When MgZr₂Pt [P4mm, #99] is calculated with DFT-r2SCAN, the DOS near EF (about ±0.4 eV) is 0.515 states/eV per atom. When a neutral I vacancy (site 3 of 3) in TlIn4I5 [R-3m] (30-atom cell, from the pure elements) is calculated with SCAN (remark: doubtful: it includes the strain energy of another functional's geometry), the E_form is 2.82 eV. We ran Stillinger-Weber (force field) on the (101̄0) surface plane of Cd₂ZnSe₃ [P31m, #157] (18.8 Å film) and found that its surface energy is 0.82 J m-2. We ran r2SCAN+D3(BJ)+SOC on a neutral La vacancy (next to 1 Pt, 3 S and 2 Se) in La4PtSeS2 [P2/m] (32-atom cell, from the pure elements) (remark: doubtful: it includes the strain energy of another functional's geometry) and found that its E_form is 3.21 eV. We ran DFT (LDA) on the (110) surface plane of Sc₅Ag₄In [P4/mmm, #123] (7.2 Å film) and found that its DOS near EF (about ±0.2 eV) is 1.188 states/eV per atom. When the (111) surface plane of VMo [Fd3̄m, #227] (10.5 Å film) is calculated with DFT-HSE06, the work function Φ is 3.76 eV. We ran DFT-PBEsol on a neutral Vac_Nb center in VTa₂NbC₄ [I4̄m2, #119] (32-atom cell) and found that its DOS near EF (about ±0.4 eV) is 0.364 states/eV per atom. We ran DFT-PBEsol on HfVAu4 [P4/mmm] and found that its volume is 17.0 Å3/atom.